Simulation summary

When c-[C(C(CH)(CH₂))CCHC(CH₃)CHCH] adsorbed on Ru(101̄5) is calculated with RPBE//rev-vdW-DF2 (remark: the same calculation in rev-vdW-DF2 missed its lab check), the formation energy ΔEf with respect to gaseous CH₄ and H₂ is 11.04 eV.

We ran HISS on a water interstitial (H2O or 2 OH) in a-InGaZnO₄ (quench rate 270 K ps⁻¹) (mean over sites beside voids, Fermi level at the conduction band minimum, against water vapour) (remark: a learned potential made the glass; not checked against measurements, and a related check on crystals missed; without dispersion) and found that its formation energy (charge 0, as two hydroxyls) is -1.57 eV and its formation energy (charge 0, as a whole molecule) is -0.77 eV.

When PFO on Mo(110) is calculated with r2SCAN+rVV10//rev-vdW-DF2 (remark: the same calculation in rev-vdW-DF2 missed its lab check), the E_f (vs. H₂O(g), PH₃(g), HF(g), H₂(g)) is -3.24 eV.

We ran optB88-vdW//rev-vdW-DF2 on CH₃CHOH* on F-precovered Ir(111), 11.6 F nm⁻² (A = 1.03 nm²) (remark: the same calculation in rev-vdW-DF2 missed its lab check on clean surfaces) and found that its E_form (ref. CH₄(g), H₂O(g), H₂(g)) is -0.15 eV and its adsorption energy relative to that on the clean surface (positive = destabilized) is -1.26 eV.

We ran r2SCAN+rVV10//rev-vdW-DF2 on atomic C adsorbed on Mo/Si-terminated tetragonal MoSi2(110) (remark: the same calculation in rev-vdW-DF2 missed its lab check) and found that its formation energy ΔEf with respect to gaseous CH₄ and H₂ is 1.46 eV.

When the self-adatom on the (210) surface of face-centered cubic rhodium (unreconstructed surface, larger 180-site supercell) is calculated with PBEsol (remark: not checked against measurements; this ideal face wouldn't be stable in equilibrium), the E_f (relative to bulk) is -0.04 eV.

We ran r2SCAN on the O-site F dopant in a-In₂O₃ (O site with In nearest neighbors at 2.12, 2.13, 2.26 and 2.36 Å before doping, EC − EF = 0, energies referred to ½F₂ and ½O₂) (remark: a learned potential made the glass; not checked against measurements; one site in one model; in a larger cell the conduction band may take its electrons) and found that its formation energy in charge state -1 is 2.42 eV.

When ring-C6 adsorbed on Ni/Si-terminated NiSi(111) (ring-C6: a ring of bare carbon atoms) is calculated with rev-vdW-DF2 (remark: this method missed its lab check; the surface itself rearranges), the formation energy ΔEf with respect to gaseous CH₄ and H₂ is 10.47 eV.

When adsorbed CCN on Si-terminated C54-TiSi₂(111) is calculated with rev-vdW-DF2 (remark: this method missed its lab check; the surface itself rearranges), the E_form (ref. CH₄(g), NH₃(g), H₂(g)) is 3.40 eV.